1. the second transition state in the aqueous cleavage of the Si-N bond of SiF2-NH in the ring SiF2NH(SiH2NH)3 (a cluster model of silicon nitride) by OH⁻, 3 further explicit waters, etchant at 1 mol/L, associative path; at this point: 2 H transfers: B3LYP-D4/C-PCM length of the Si–N bond to the leaving group 1.725 Å, magnitude of the imaginary wavenumber 582 1/cm